The band of the bend of CH bonded to two C and Ru (mixed with the C-C stretch of CH bonded to two C and Ru; the 4th highest in wavenumber of 5 such; 2 modes per cell) at the reacting site after the step O-H* + RuCp2 → O-Ru(C5H5)* + CpH on alpha-cristobalite SiO₂ (101) surface carrying 4.9 × 10¹⁴ single silanols/cm² (1.6 nm² cell) was studied in GGA-PBEsol (remark: such values missed their lab check in r2SCAN+rVV10; the product may have lower forms), where its harmonic vibrational frequency (intensity-weighted average) equals 967 1/cm.

Within r2SCAN+rVV10, the band of the scissor of SiH2 bonded to two Si (one mode per cell) at the reacting site before the step H* + H* → H2(g) (with both atoms from the first of two neighbouring top atoms that aren't dimerised (SiH-H and GeH-H); each site atom also has an outer H) on H:Si(001)-2×1 (2.4 nm² cell) is found to have a harmonic frequency of 911 1/cm and a vibrational wavenumber in the harmonic approximation with hydrogen exchanged for deuterium of 657 1/cm.